Calculated properties

| crystal | space group | case | expt. | functional | result |
|---|---|---|---|---|---|
| MgGeP2 | I-42d | - | MgGeP2 (sphalerite, F-43m): band gap = 2.0 eV | HISS | calculated widest gap in the density of states around EF 2.354 eV; calculated highest occupied to lowest unoccupied eigenvalue gap 2.354 eV |
| CoNiPt2(1 0 0) surface | I4/mmm, no. 139 | 5.7 Å thick film | - | EAM (force field) | surface energy per unit area 2.5 J m-2 |